Computed values

Y$_4$Co$_2$Ni$_6$SiGe$_7$ [I$\bar{4}$2m] by PBEsol -> ΔE$_f$ -0.75 eV/atom
RbAlSe$_2$ [Ama2] by PBEsol -> ΔE$_f$ -1.10 eV/atom
LaAlPbGe [P3m1] by SevenNet-0 (machine-learned potential) -> ΔE$_f$ -0.35 eV/atom
Mg$_3$Y$_2$Cu$_2$ [Cmmm] by PET-OMat-S (machine-learned potential) -> ΔE$_f$ -0.17 eV/atom
Ti4Cu2AlPt3 [Amm2] by SOGGA11 (remark: doubtful: it includes the strain energy of another functional's geometry) -> ΔE$_f$ -0.60 eV/atom
Nb$_2$MoWSe$_8$ [Pmm2] by r²SCAN+rVV10 -> ΔE$_f$ -0.83 eV/atom
Cs$_2$LiFeCl$_6$ [Fm$\bar{3}$m] by HSE06 (remark: not the ground state) -> ΔE$_f$ -1.72 eV/atom
ordered K0.5Rb1.5GeI4 [Amm2, No. 38] by PET-MAD-S 1.6+D3(BJ) (machine-learned potential) -> ΔE$_f$ -1.32 eV/atom
Pd$_3$Se$_2$ [R32] by HSE06 (remark: doubtful: it includes the strain energy of another functional's geometry) -> ΔE$_f$ -0.40 eV/atom
Nb$_2$Te$_3$ [C2/m] by SCAN+rVV10 (remark: doubtful: it includes the strain energy of another functional's geometry) -> ΔE$_f$ -0.47 eV/atom
Zr$_3$Pt [Pm$\bar{3}$n] by SCAN (remark: doubtful: it includes the strain energy of another functional's geometry) -> ΔE$_f$ -0.75 eV/atom
Hg$_2$GeSiP$_4$ [I$\bar{4}$] by HSE06 -> ΔE$_f$ -0.07 eV/atom